Calculated properties

formula & case & theory & reflectance at 250 nm [%] & quasi-static Q$_{LSPR}$ (−ε$_{1}$/ε$_{2}$) at 250 nm & color coordinate L* & a* & CIELAB yellow-blue coordinate b* & chroma \\
\hline
stannite Cu2HgSnTe4 & wavelength: 250, thickness: 10 & DFT (PBEsol) & 40 & 0.075 & 67 & 2 & -5 & 5 \\